Within r²SCAN+rVV10, Ba6Bi2AsP [P21/c] is found to have an As quadrupolar coupling constant C_Q (absolute value) of 26.6 MHz, a position of the highest-frequency peak in the arsenic NQR spectrum of 13.9 MHz, a V_zz(P) of 1.36 ×10²¹ V/m² and an EFG asymmetry parameter η at the P site of 0.55.